Computed values

| Formula | Space group | Case | Method | Remark | a_iso(⁸⁷Sr) [MHz] | Axial part (A∥ − A_iso)/2 of the ⁸⁷Sr hyperfine interaction [MHz] |
|---|---|---|---|---|---|---|
| HfO2 | Pca21 | Sr on Hf's site next to interstitial H, charge 0, spin 1/2, about C1 symmetry, nucleus: Sr with 7 O at 2.32 to 2.49 Å and 1 H at 2.41 Å, part of the defect, 2.32 Å from the atom with the most spin | PBEsol on HSE06 geometries | this charge is never the stable one; the electron may be partly the host's own; the isotropic part lacks core polarization | -14.6 | -7.09 |